r²SCAN run on Ba₂PdO₄ (barium palladium oxide) [I4/mmm] finished: shear modulus = 53 GPa